Computed values

At the rev-vdW-DF2//r2SCAN+rVV10 level, the etch step *Al + *OH + HF(g) + H2O(g) → *Al-F + H2O(g) + H2O(g) (HF turning OH into H2O, with H2O as the proton's relay) on AlN(10-10) surface with one OH on every surface Al atom and one H on every surface N atom (0.93 nm² cell) (remark: not checked against measurements; the surface is metastable, as it has a lower form) shows a combined adsorption energy E_ads of both molecules in the pre-reaction complex (negative if favourable) of -1.17 eV, an E_rxn (non-interacting products minus non-interacting reactants) of -0.40 eV, an energy of reaction for the most favourable site examined, with reactants and products at infinite separation of -0.40 eV, a relative energy of the adsorbed product state (separated reactants = 0) of -1.31 eV and a desorption energy E_des of both gas-phase products of 0.91 eV.

According to HSE06 (partly with r2SCAN force constants) + T-matrix, arsenic at an interstitial site (As_i) in β-trisilicon tetranitride in P63/m, no. 176 (charge +2, 1 unpaired electron) (remark: not checked against measurements; the defect's scattering is probably a little low; a charged defect's resonance can depend on the cell's size; leaves out scattering by the defect's spin or reorientation; this method makes the pure crystal's conductivity far too high; rough, as an atom is too loosely held to be harmonic) has a f_res,min from the phonon scattering phase shifts, sharp or broad resonance of 1.6 THz.

According to DFT (r2SCAN), the 19 O atoms (those within 4 Å of the defect) at an O vacancy holding two H (charge 0; as two H on metals; the missing O was bonded to 1 In, 2 Ga and 1 Zn; nearest metals Ga at 1.7 Å, Zn at 1.8 Å, In at 2.2 Å, Ga at 3.1 Å and In at 3.7 Å) in a-InGaZnO (In:Ga:Zn = 2:1:1) (remark: not checked against measurements; a learned potential made the glass) has an initial-state ⟨EB(defect) − EB(no defect)⟩ for the O 1s level of the same atoms of -0.20 eV.

According to binary-encounter-Bethe (BEB) theory on G0W0 levels//ωB97X-D3(BJ), gaseous Cu(hfac)(vtms) (name: (hexafluoroacetylacetonato)(vinyltrimethylsilane)copper) (remark: not checked against measurements) has a total electron-impact ionization cross section at 10 eV of 0.118 Å², a total electron-impact ionization cross section at 12 eV of 0.824 Å², a total electron-impact ionization cross section at 15 eV of 2.86 Å², a total electron-impact ionization cross section at 20 eV of 9.30 Å², a total electron-impact ionization cross section at 30 eV of 21.0 Å² and a total electron-impact ionization cross section at 50 eV of 32.7 Å².

At the RPBE//rev-vdW-DF2 level, SiH2Cl* on Si-terminated CoSi2(111) at a preadsorbed EtCp coverage of 3.4 nm⁻² (1.49 nm² cell) (remark: the same calculation in rev-vdW-DF2 missed its lab check on clean surfaces; the layer has a lower arrangement that the search missed) shows a formation energy w.r.t. SiH4(g) + HCl(g) + H2(g) of -0.14 eV.

According to r2SCAN+rVV10, a freestanding ZrO2 membrane with (111) faces and 2 cation layers, derived from the polar oIII polymorph (Pca2_1) (polar axis c, with 4 × (O replaced by 2 F) on each face per 46 Å² cell, faces named by its polarization as cut) (remark: not checked against measurements; the film left that phase as it relaxed, and what it became depends on the search; the phase may yet survive in DFT) has an average bond length of 4-fold coordinated O at the positive polar surface of 2.25 angstrom and an average net atomic charge (Bader) of oxygen with 4 cation neighbors at the polarization's positive face of -1.34 e.

According to rev-vdW-DF2, the decomposition of Rh(CH2CHCH2)(CO)2* to Rh(CO)2* + CH2CHCH2* on the (110) face of RhAl terminated by both aluminum and rhodium and carrying 15.8 Al adatoms per square nanometer (1.01 nm² cell) (remark: the surface itself rearranges; DFT didn't follow the whole path; the saddle is mainly another motion than the bond's breaking) has a Rh–C distance in the transition state, breaking bond of 2.49 angstrom, a rigid-slab imaginary frequency at the first-order saddle point, given as a positive number of 127 cm^-1 and a zero-point energy contribution to the forward activation barrier of -0.03 eV.

According to optB86b-vdW on r2SCAN geometries, Ga in solid solution in tantalum(III) nitride in P-6m2, no. 187 (rich limits set by the pure elements or spontaneous vacancies, ignoring other compounds) (remark: the same calculation in r2SCAN missed its lab check; may not be converged with the cell's size; this route is in doubt) has an activation energy for N-vacancy-mediated diffusion at equilibrium under Ta-rich conditions, referenced to the most stable site of 7.14 eV and an equilibrium activation energy for diffusion by the N vacancy mechanism, relative to its most stable site (N-rich limit) of 15.15 eV.

According to r2SCAN on HSE06 geometries, yttrium replacing hafnium next to fluorine replacing oxygen (Y_Hf–F_O) in ordered Hf0.5Zr0.5O2 in Pc, no. 7 (polar orthorhombic phase, Hf and Zr in alternate (001) planes, charge +1, spin 1/2, on the O site with 2 Hf and 1 Zr at a mean 2.11 Å, about C1 symmetry) (remark: a lower, rearranged state exists) has a N↑ − N↓ summed over all F atoms of 0.00 electrons, a N↑ − N↓ summed over all Hf atoms of -0.01 electrons, a N↑ − N↓ summed over all O atoms of 1.04 electrons, a N↑ − N↓ summed over all Y atoms of 0.00 electrons and a N↑ − N↓ summed over all Zr atoms of -0.03 electrons.

At the G0W0@ωB97X-D3(BJ)//ωB97X-D3(BJ) level, gaseous GaMe3(OMe2) (name: (dimethyl ether)trimethylgallium) (remark: not checked against measurements) shows a BE of occupied level 14 (levels counted from the highest, degeneracies grouped) of 24.4 eV, a BE of occupied level 15 (levels counted from the highest, degeneracies grouped) of 24.4 eV and a BE of occupied level 16 (levels counted from the highest, degeneracies grouped) of 33.0 eV.

At the r2SCAN+rVV10 on r2SCAN geometries level, the recoil ejection of HCl from the surface of α-quartz SiO2(0001) + 7.0 HCl nm⁻² (added to the bare, siloxane-closed surface) (kick along the outward normal to the group HCl as a whole, which has no covalent bonds to the surface and whose Cl is outermost, 1.44 nm² cell at 0 K) (remark: not checked against measurements) shows a single-point removal energy of neutral HCl with no geometry optimization of 0.35 eV.

At the LAK on r2SCAN geometries level, an O atom (neighbours Ga at 1.89 Å (which has 4 O), Ga at 1.99 Å (5 O), In at 2.20 Å (6 O), In at 2.31 Å (7 O); 2.47 Å from the defect) at interstitial H (charge -1; as H on metal; nearest metals Ga at 1.7 Å, In at 2.0 Å, Ga at 2.6 Å, In at 3.6 Å and Ga at 3.7 Å) in a-In-Ga-O (cation ratio In:Ga = 3:1) (remark: such values missed their lab check; a learned potential made the glass; usually not the lowest form at this charge) shows a ¹⁷O NMR quadrupolar coupling parameter C_Q of -1.79 MHz and an electric field gradient asymmetry parameter of 0.74.

At the optB86b-vdW level, the PtSe2 monolayer supported on a polar α-In2Se3-like Al2Se3 monolayer (1×1 on 1×1 cells, the polar layer strained to fit, the polar layer's dipole towards PtSe2, which lies on its fourfold side) (remark: not checked against measurements) shows a PtSe2 CB edge vs. vacuum below the polar layer of -6.054 eV.

According to RPBE on r2SCAN geometries, bismuth replacing silicon (Bi_Si) in tantalum disilicide in P6222, no. 180 (remark: not checked against measurements) has a heat of solution of bismuth (references: bulk Bi and bulk Si) of 3.46 eV.

According to PBEsol on HSE06 geometries, La on Hf's site next to Zr on Hf's site in monoclinic HfO2 in P21/c (charge 0, spin 1/2, about C1 symmetry, nucleus: Hf with 7 O at 2.02 to 2.46 Å, 2.04 Å from the atom with the most spin) has a spin density integrated over the atom's Voronoi cell of -0.009 electrons.

At the TASK level, a W vacancy near the amorphous HfO2/monolayer WS2 interface (3.1 Å into the monolayer WS2 from interface 2, at a site bonded to 6 S) (remark: one site in one model; a metastable level in HSE06; not converged with the cell's size; the same calculation in HSE06 missed its lab check) shows an Et − EV (+2/0, ML WS2) of 0.44 eV.